Computed values

r²SCAN+rVV10//rev-vdW-DF2 predicts that the reaction Ti(N(CH3)2)3Cp(g) + 1/3 Si3H8(g) → TiSi(s) + 3 CH3NCH2(g) + 5/2 C2H4(g) + 1/3 H2(g) (remark: this method missed its lab check, putting depositions too far uphill) has an electronic energy change of the reaction, ΔE of 4.45 eV, a Gibbs reaction energy at 200 °C, all gases at 1 bar each of 0.87 eV, a Gibbs reaction energy at 300 °C, all gases at 1 bar each of 0.18 eV and a Gibbs reaction energy at 400 °C, all gases at 1 bar each of -0.51 eV.
optB88-vdW//rev-vdW-DF2 gives the reaction 1/3 [CuI]3(g) + BH3(g) → Cu(s) + BH2I(g) + 1/2 H2(g) (remark: this method missed its lab check, putting depositions too far uphill) an electronic energy change of the reaction, ΔE of -0.53 eV, a Gibbs reaction energy at 200 °C, all gases at 1 bar each of -0.59 eV, a Gibbs reaction energy at 300 °C, all gases at 1 bar each of -0.60 eV and a Gibbs reaction energy at 400 °C, all gases at 1 bar each of -0.61 eV.
rev-vdW-DF2 predicts that W deposition via WCl5(g) + 5/6 B2H6(g) → W(s) + 5/3 BCl3(g) + 5/2 H2(g) (remark: this method missed its lab check, putting depositions too far uphill) has an electronic energy change of the reaction, ΔE of -1.62 eV, a Gibbs reaction energy at 200 °C, all gases at 1 bar each of -3.15 eV, a Gibbs reaction energy at 300 °C, all gases at 1 bar each of -3.40 eV and a Gibbs reaction energy at 400 °C, all gases at 1 bar each of -3.66 eV.
optB88-vdW//rev-vdW-DF2 predicts that the reaction Ir(hfac)(CO)2(g) + 5/2 N2H4(g) → Ir(s) + 2 CO2(g) + 5 HCN(g) + 6 HF(g) (hfac: hexafluoroacetylacetonate) (remark: this method missed its lab check, putting depositions too far uphill) has an electronic energy change of the reaction, ΔE of 0.91 eV, a Gibbs reaction energy at 200 °C, all gases at 1 bar each of -6.77 eV, a Gibbs reaction energy at 300 °C, all gases at 1 bar each of -8.20 eV and a Gibbs reaction energy at 400 °C, all gases at 1 bar each of -9.63 eV.
rev-vdW-DF2 predicts that the overall reaction Ni(CH2CHCH2)2(g) + 3 Al(CH3)3(g) = NiAl(s) + 2 Al(CH2CHCH2)(CH3)2(g) + 5 CH3(g) (remark: this method missed its lab check, putting depositions too far uphill) has an electronic energy change of the reaction, ΔE of 6.85 eV, a Gibbs reaction energy at 200 °C, all gases at 1 bar each of 4.58 eV, a Gibbs reaction energy at 300 °C, all gases at 1 bar each of 4.19 eV and a Gibbs reaction energy at 400 °C, all gases at 1 bar each of 3.79 eV.
r²SCAN+rVV10//rev-vdW-DF2 predicts that the reaction Ru(EtCp)(dmpd)(g) + 9 CH3OH(g) → Ru(s) + 9 CO(g) + 14 CH4(g) (dmpd: 2,4-dimethylpentadienyl) (remark: this method missed its lab check, putting depositions too far uphill) has an electronic energy change of the reaction, ΔE of 0.34 eV, a Gibbs reaction energy at 200 °C, all gases at 1 bar each of -9.75 eV, a Gibbs reaction energy at 300 °C, all gases at 1 bar each of -11.56 eV and a Gibbs reaction energy at 400 °C, all gases at 1 bar each of -13.34 eV.
RPBE//rev-vdW-DF2 gives the reaction of TiF4(g) with 3 Si2H6(g) to give TiSi2(s), SiF4(g), 3 H2(g) and 3 SiH4(g) (remark: this method missed its lab check, putting depositions too far uphill) an electronic energy change of the reaction, ΔE of -0.87 eV, a Gibbs reaction energy at 200 °C, all gases at 1 bar each of -2.14 eV, a Gibbs reaction energy at 300 °C, all gases at 1 bar each of -2.37 eV and a Gibbs reaction energy at 400 °C, all gases at 1 bar each of -2.61 eV.
r²SCAN+rVV10//rev-vdW-DF2 gives Mo(C6H6)2(g) + Si2Cl6(g) + 3 H2(g) → MoSi2(s) + 2 C6H6(g) + 6 HCl(g) (remark: this method missed its lab check, putting depositions too far uphill) an electronic energy change of the reaction, ΔE of 1.62 eV, a Gibbs reaction energy at 200 °C, all gases at 1 bar each of -0.55 eV, a Gibbs reaction energy at 300 °C, all gases at 1 bar each of -1.00 eV and a Gibbs reaction energy at 400 °C, all gases at 1 bar each of -1.44 eV.
r²SCAN+rVV10//rev-vdW-DF2 predicts that the reaction Ru(acac)2(CO)2(g) + AlCl3(g) + 7/2 H2(g) → RuAl(s) + CH3CCC(CH3)O(g) + CH3CHO(g) + CH3CCH(g) + 2 CO(g) + 3 HCl(g) + 2 H2O(g) (acac: acetylacetonate) (remark: this method missed its lab check, putting depositions too far uphill) has an electronic energy change of the reaction, ΔE of 8.15 eV, a Gibbs reaction energy at 200 °C, all gases at 1 bar each of 4.16 eV, a Gibbs reaction energy at 300 °C, all gases at 1 bar each of 3.34 eV and a Gibbs reaction energy at 400 °C, all gases at 1 bar each of 2.53 eV.
r²SCAN+rVV10//rev-vdW-DF2 gives the reaction 5 Mo(CO)6(g) + 3 SiH3CH3(g) → Mo5Si3(s) + 30 CO(g) + 3 H2(g) + 3 CH4(g) (remark: this method missed its lab check, putting depositions too far uphill) an electronic energy change of the reaction, ΔE of 21.69 eV, a Gibbs reaction energy at 200 °C, all gases at 1 bar each of 1.65 eV, a Gibbs reaction energy at 300 °C, all gases at 1 bar each of -2.18 eV and a Gibbs reaction energy at 400 °C, all gases at 1 bar each of -5.97 eV.
RPBE//rev-vdW-DF2 predicts that the reaction Ni(Me-amd)2(g) + 8 N2O(g) → Ni(s) + 4 CO2(g) + 4 HCN(g) + 7 H2(g) + 8 N2(g) (Me-amd: N,N'-dimethylacetamidinate) (remark: this method missed its lab check, putting depositions too far uphill) has an electronic energy change of the reaction, ΔE of -13.26 eV, a Gibbs reaction energy at 200 °C, all gases at 1 bar each of -24.48 eV, a Gibbs reaction energy at 300 °C, all gases at 1 bar each of -26.40 eV and a Gibbs reaction energy at 400 °C, all gases at 1 bar each of -28.34 eV.
optB88-vdW//rev-vdW-DF2 gives the reaction 9 Cu(P(CH3)3)Cp(g) + 7 Al(CH3)3(g) → Cu9Al4(s) + 3 Al(CH3)2Cp(g) + 6 CpH(g) + 9 P(CH3)3(g) + 15/2 C2H4(g) + 9/2 H2(g) (remark: this method missed its lab check, putting depositions too far uphill) an electronic energy change of the reaction, ΔE of 1.12 eV, a Gibbs reaction energy at 200 °C, all gases at 1 bar each of -7.16 eV, a Gibbs reaction energy at 300 °C, all gases at 1 bar each of -8.64 eV and a Gibbs reaction energy at 400 °C, all gases at 1 bar each of -10.08 eV.
rev-vdW-DF2 predicts that the reaction Co(iPr-amd)2(g) + 12 Zn(C2H5)2(g) → Co(s) + 12 Zn(g) + 30 C2H4(g) + 4 HCN(g) + 15 H2(g) (iPr-amd: N,N'-diisopropylacetamidinate) (remark: this method missed its lab check, putting depositions too far uphill) has an electronic energy change of the reaction, ΔE of 36.49 eV, a Gibbs reaction energy at 200 °C, all gases at 1 bar each of 1.31 eV, a Gibbs reaction energy at 300 °C, all gases at 1 bar each of -5.00 eV and a Gibbs reaction energy at 400 °C, all gases at 1 bar each of -11.29 eV.
rev-vdW-DF2 predicts that the reaction 3 RhCl(PF3)2(g) + 11/4 Si2H6(g) → Rh3Si4(s) + 6 PF3(g) + 3/2 SiCl2(g) + 33/4 H2(g) (remark: this method missed its lab check, putting depositions too far uphill) has an electronic energy change of the reaction, ΔE of -6.59 eV, a Gibbs reaction energy at 200 °C, all gases at 1 bar each of -12.97 eV, a Gibbs reaction energy at 300 °C, all gases at 1 bar each of -14.14 eV and a Gibbs reaction energy at 400 °C, all gases at 1 bar each of -15.31 eV.